First-principles data

Within DFT (PBE), the V_Co^{0} defect (12-fold site) in Zr2Co21B6 (space group Fm-3m) (periodic cell with 29 atoms) is found to have an average outward movement of the atoms coordinating the defect site of -0.003 angstrom and a maximum change in position of a host atom of 0.004 angstrom.

Within r2SCAN meta-GGA, Pb3Si5 (space group Pmm2) is found to have a DOS near EF (about ±0.4 eV) of 0.220 states/eV per atom.

A freestanding sheet of NbSSe (space group P3m1) (2 layers thick) was studied in PBE+D3(BJ), where its cleaving energy equals 0.66 J/m².

The (100) surface of β-Ga2O3 (space group C2/m) (6.1 Å film) was studied in SevenNet-0 (machine-learned potential), where its E_surf equals 0.42 J/m².